## P63mc phase of InN incorporating 2.0×10²¹ Ge atoms per cm³ in place of 6.25% of its In atoms, neutral dopants in a periodic supercell, lattice constants fixed at the undoped r2SCAN values, 3m site symmetry
r2SCAN results
remark: not checked against measurements
mean nearest-neighbor distance of Ge: 1.941 Å
shortest nearest-neighbor distance of Ge: 1.919 Å
longest nearest-neighbor distance of Ge: 1.948 Å
displacement of Ge from the lattice site: 0.02 Å
mean nearest-neighbor distance of the replaced atom in the undoped host: 2.163 Å